crystal; space group; functional; result
Tc2CrNaO6; R3; r²SCAN+U; density 5.58 g cm⁻³
MgNi6Ge6; P6/mmm; DFT-r2SCAN; net magnetic moment μ 0.00 μ_B/atom